Calculated properties

HF + H3Si-OH reaction by CCSD(T) (PySCF, basis: def2-TZVPD) → energy barrier 0.870 eV
oxygen adlayer formed by exposing W(110) to 3 langmuirs of O2 at 300 K by kinetic Monte Carlo on the mean of r²SCAN and BEEF-vdW → atomic oxygen coverage Θ 0.35 ML
interfacial germanium migration via the Si⁰-Si²⁺-O route in Si(001)/SiO2 (structural model A, entry 38, d_Si-Si = 2.34 Å, θ_Si-O-Si = 143°) by r²SCAN (CP2K, on a learned potential's structure, mesh: 2) → formation energy referenced to the atom in crystalline Si 5.10 eV
a Σ5(210) grain boundary in Cu by r²SCAN (CP2K, on a learned potential's structure, transmission mesh ang: 130) → resistance-area product 0.143 fΩ m²
O hopping along O-V(for Si⁴⁺)-CH2(for O) in amorphous SiO2, model A (around 55: Si-O-Si 132° and 126°) by PET-MAD (a learned potential) → migration barrier 0 eV
O2 on Ti(0001), bare by HSE06 (our DFT code) → O2 dissociation barrier 0.00 eV, O2 dissociative adsorption energy E_ads -12.88 eV, Φ before O2 adsorption 4.64 eV
oxygen adlayer formed by exposing Zr(0001) to 100 langmuirs of O2 at 300 K by the mean of r²SCAN and BEEF-vdW (remark: a bulk oxide is more stable) → adsorption energy E_ads of the final O adatoms -4.82 eV, average adsorption energy per O atom -5.62 eV
O adsorbed on monolayer Tc on Au(111) under -0.5% strain by the mean of r²SCAN and BEEF-vdW → O adatom adsorption energy (1/4 ML) -4.17 eV, oxygen adsorption energy for the coverage step from 1/4 to 1/2 ML -4.20 eV, incremental adsorption energy of O from 1/2 to 1 ML coverage -3.22 eV, work-function change Δφ at 1/4 monolayer -0.28 eV, perpendicular O vibrational frequency at 1/4 ML 392 cm-1, energy of interchanging the first and second layers of the O-covered surface 1.3 eV atom⁻¹
boron dopant replacing silicon at site 2 of atomic plane 5 (coordinated by 4 Si) at the interface between silicon and amorphous Ti0.50Si0.50, sample 10 by r²SCAN (our DFT code, on VASP's structure, k points: 4) → E_seg (bulk → site) -0.38 eV, change in electron barrier height (ΔΦB,n) 1.102 eV
oxygen adsorbed on Pd(111) strained by -2.7% by the mean of r²SCAN and BEEF-vdW → O adatom adsorption energy (1/4 ML) -1.20 eV, work-function change Δφ at 1/4 monolayer 0.55 eV, energy of interchanging the first and second layers of the O-covered surface 0.00 eV atom⁻¹
oxygen on Ir(111) at +0.8% strain by r²SCAN (VASP, free layers: 2, k points: 12, layers: 4, spin orbit: False) → O adatom adsorption energy (1/4 ML) -1.82 eV, perpendicular O vibrational frequency at 1/4 ML 489 cm-1
O–Si⁴⁺–O hop of S around site 128 (∠Si–O–Si = 166° and 131°) in a-SiO2 with one VO by r²SCAN (VASP, relaxed, arrangements: 3) → total-energy change for the migration step -0.240 eV